Simulation summary

## Fe1 Ni10 Pt1 (C2/m), -2.4% [010] uniaxial strain
DFT (LDA) results
density of states within about 0.4 eV of the Fermi level: 1.353 states/eV per atom
spin polarisation near the Fermi level: -53.52 %
largest spin moment on one atom: 2.911 μB

## Au1 Pd1 V3 (Fmm2)
DFT-PBEsol results
remark: doubtful: it relaxed to a cell whose proportions differ from the given one's by over 8%
density of states within about 0.4 eV of the Fermi level: 0.847 states/eV per atom
highest zone-centre vibration of the computed cell: 320.1 cm⁻¹

## Ag1 Au1 Eu2 Mg4 (Amm2)
DFT-PBEsol results
density of states within about 0.4 eV of the Fermi level: 1.881 states/eV per atom
spin polarisation near the Fermi level: 72.47 %
shear modulus (Hill average): 23.08 GPa
Young's modulus (Hill average): 58.97 GPa
highest zone-centre vibration of the computed cell: 233.2 cm⁻¹
largest spin moment on one atom: 6.813 μB

## fluorite-type PtSn2
r²SCAN-L results
remark: doubtful
density of states within about 0.4 eV of the Fermi level: 0.426 states/eV per atom

## Co1 Cu2 Ni1 Ru2 Ti6 (I4mm)
MS0 results
density of states within about 0.4 eV of the Fermi level: 0.842 states/eV per atom

## As1 Ba4 Sb1 (Cmcm)
DFT-PBEsol results
density of states within about 0.4 eV of the Fermi level: 0.698 states/eV per atom
shear modulus (Hill average): 15.12 GPa
Young's modulus (Hill average): 38.08 GPa
highest zone-centre vibration of the computed cell: 122.3 cm⁻¹
energy of mixing from Ba2As and Ba2Sb in the I4/mmm structure: 13.32 meV/atom
Poisson's ratio (Hill average): 0.260

## B1 Co2 Ge1 La1 (I4mm)
r²SCAN+rVV10 results
density of states within about 0.4 eV of the Fermi level: 0.549 states/eV per atom

## Ga2B2AsBi3 (C2)
DFT-HSE06 results
density of states within about 0.4 eV of the Fermi level: 0.016 states/eV per atom
energy of mixing from Ga4AsBi3 and B4AsBi3 in the I-42m structure: 73.16 meV/atom

## Au2 V3 Zr3 (R32)
DFT-HSE06 results
density of states within about 0.4 eV of the Fermi level: 0.549 states/eV per atom
highest zone-centre vibration of the computed cell: 304.3 cm⁻¹
energy of mixing from V3Au and Zr3Au in the Pm-3n structure: 56.35 meV/atom

## TiTa3Nb2N6 (R32)
DFT-PBEsol results
density of states within about 0.4 eV of the Fermi level: 0.281 states/eV per atom
shear modulus (Hill average): 213.5 GPa
Young's modulus (Hill average): 530.4 GPa
elastic constant C11: 636.7 GPa
elastic constant C12: 218.6 GPa
elastic constant C13: 174.7 GPa

## Ga2 Hf1 Ru4 Sc5 (I4/mmm)
r²SCAN+D3(BJ) results
density of states within about 0.4 eV of the Fermi level: 0.391 states/eV per atom
energy of mixing from Sc3Ru2Ga and Hf3Ru2Ga in the P4/mmm structure: -50.20 meV/atom

## NbS (Pnma), on the lattice of VS
DFT-PBEsol results
density of states within about 0.4 eV of the Fermi level: 0.480 states/eV per atom